| Crystal | Space group | System | Method | Modulus of elasticity in shear [GPa] | E [GPa] | lab value |
|---|---|---|---|---|---|---|
| Cs4CrSe4 | P42/nmc | - | r2SCAN+rVV10 | 5 | 12 | - |
| HfC2N4 | #60 | - | r2SCAN+rVV10 | 19 | 51 | - |
| ordered In0.125Ga0.875As | #216 | - | r²SCAN | 44 | 109 | - |
| ZnPdTeO6 | P-31c | - | r2SCAN+rVV10 | 67 | 175 | - |
| Sc3As2 | #62 | - | r²SCAN | 58 | 144 | - |
| ordered In0.75Al0.25P | #215 | - | r²SCAN | 38 | 97 | - |
| CaLa2O | R-3m | no spin | r²SCAN | 13.5 | 36.2 | - |
| WTiB2 | #38 | - | r²SCAN | 239.6 | 565 | - |
| Be2SrRb2H8 | #166 | - | r²SCAN | 13 | 34 | - |
| GaFe5 | #65 | - | r²SCAN | 60 | 160 | - |
| TlSe-type InTe | - | - | r2SCAN+rVV10 | 15 | 38 | - |
| Ir2Ti2La | #139 | - | r²SCAN | 32 | 89 | - |
| PtCdSeO6 | #163 | - | r2SCAN+rVV10 | 64 | 168 | - |
| ZnIr4Sc3 | #229 | - | r²SCAN | 82 | 215 | - |
| Al3Fe3Mn2 | #71 | - | r²SCAN | 45 | 119 | - |
| KSi2O5H | #12 | - | r²SCAN | 17 | 43 | - |
| Cu3Ni2Ba | #191 | - | r²SCAN | 39 | 103 | - |
| K3Sb | P63/mmc | - | r²SCAN | 7 | 18 | - |
| BaZnCoF7 | P21/c | - | r2SCAN+U | 25 | 66 | - |
| Mg2BaP2 | #164 | - | r2SCAN+rVV10 | 42 | 100 | - |
| Al2Ca3O6 | #12 | - | r²SCAN | 31 | 78 | Al2Ca3O6 (Pa-3): Young's modulus = 145 GPa |
| Ni3B | #62 | - | r²SCAN | 90 | 240 | - |
| Co2ZrAl | Fm-3m | - | r²SCAN | 99 | 244 | - |
| alpha-LiAlH4 | P21/c | - | r²SCAN | 11 | 26 | - |
| C40 CrSi2 | P6222 | - | r²SCAN | 176 | 416 | shear modulus = 147 GPa, Young's modulus = 354.6 GPa |
| SnTaTi2 | #63 | - | r²SCAN | 64 | 168 | - |
| Cu2Ca2O5 | #33 | - | r2SCAN+U+rVV10 | 35 | 88 | - |
| Y2ZrN3 | P-3m1 | - | r²SCAN | 147 | 354 | - |
| CuC3N4H5S | #14 | - | r2SCAN+rVV10 | 12 | 29 | - |
| A-site-ordered perovskite Cr4Cu3YO12 | - | - | r²SCAN | 127 | 322 | - |
| CaNi4O6 | Cmcm | - | r²SCAN | 77 | 203 | - |
| Al4Ta2C5 | #166 | - | r²SCAN | 153 | 374 | - |